DFT results

GaSi2 (C2/c) / r2SCAN / E$_{form}$ 0.04 eV atom⁻¹
Li4NbO5 (P-1) / HSE06 / E$_{form}$ -2.18 eV atom⁻¹
ZrSi2N4 (R-3) / r2SCAN / ρ$_{calc}$ 4.00 g/cm3 / energy of cohesion 6.26 eV atom⁻¹
Co6Ga (R-3), double counting: fixed, bands: pbesol, kelvin: 600 / PBEsol+DMFT at 600 K with a fixed double counting, paramagnetic / DMFT gap in the paramagnetic phase 0.0 eV / effective mass enhancement from dynamical mean-field theory 2.09 / Sommerfeld coefficient γ per formula unit from DMFT 100.0 mJ/(mol K²) / largest long-lived local moment along one axis in paramagnetic DMFT 0.69 μB / largest instantaneous local magnetic moment along one axis from DMFT 1.58 μB
Ni$_2$Pd$_6$B (Pmmm) / r2SCAN / bulk modulus K 182 GPa
KRu$_3$Mo$_2$O$_{14}$ (R$\bar{3}$m) / r2SCAN+U, by a search for non-collinear orders / total magnetization from a noncollinear calculation 0.00 μB per formula unit
Mg$_3$ScN$_3$ (P3$_1$) / r2SCAN / total magnetic moment per atom 0.00 μB per atom
HfMoMn$_4$ (F$\bar{4}$3m) / r2SCAN / E$_{form}$ -0.01 eV atom⁻¹
Cs$_3$AgI$_2$ (P$\bar{3}$m1), (01$\bar{1}$3) face / r2SCAN / γ$_{surf}$ 0.11 J m⁻²
TaNbC$_2$ (P6$_3$/mmc) / r2SCAN / E$_{form}$ -0.69 eV atom⁻¹
TlRuO$_3$ (R$\bar{3}$) / HSE06 / calculated min. direct gap 2.20 eV / ρ$_{calc}$ 5.99 g/cm3 / energy relative to competing phases -20 meV atom⁻¹
Ra$_2$LaMoO$_6$ (C2/m) / HSE06 / total magnetic moment per atom 0.00 μB per atom
GaTiN$_2$ (P3m1) / r2SCAN / ρ$_{calc}$ 5.74 g/cm3 / energy relative to competing phases 65 meV atom⁻¹ / energy of cohesion 5.51 eV atom⁻¹ / DOS(E$_F$) 0.21 per eV per atom
Cs$_3$LiInSn$_2$Bi (P2$_1$2$_1$2$_1$) / HSEsol / calculated min. direct gap 1.33 eV / calculated band gap with SOC 1.31 eV / ρ$_{calc}$ 4.54 g/cm3 / energy relative to competing phases 89 meV atom⁻¹
NbSiO$_4$ (C2) / r2SCAN / total magnetic moment per atom 0.00 μB per atom
Mn$_4$OsIr$_2$Ga (I4/mmm) / r2SCAN / atomic volume 13.7 A^3/atom
Mn$_2$HfAl (Fm$\bar{3}$m), (1 1 0) face / r2SCAN / WF 4.11 eV
Ni$_2$ZrS$_4$ (P6$_3$/mmc) / r2SCAN+rVV10 / ρ$_{calc}$ 4.59 g/cm3 / energy relative to competing phases 143 meV atom⁻¹ / energy of cohesion 4.93 eV atom⁻¹ / DOS(E$_F$) 0.60 per eV per atom
MgMn$_2$N$_2$ (P4$_2$/nmc) / r2SCAN / largest atom-resolved magnetic moment 3.27 μB / saturation magnetization 0.00 T / E(lowest non-FM order) − E(FM) -731 meV per magnetic atom
Ag2HfVO5 (P-3) / r2SCAN+U / ρ$_{calc}$ 6.01 g/cm3 / energy relative to competing phases 75 meV atom⁻¹ / DOS(E$_F$) 0.11 per eV per atom
ZrFe$_4$Al$_8$ (I4/mmm) / r2SCAN / E$_{form}$ -0.38 eV atom⁻¹
LiMnRhO4 (P3121) / r2SCAN+U / E$_{form}$ -1.74 eV atom⁻¹
AlWO$_4$ (P$\bar{1}$) / r2SCAN+U / E$_{form}$ -2.62 eV atom⁻¹
Ti2Ge3SiF18 (P-1) / r2SCAN / total magnetic moment per atom 0.00 μB per atom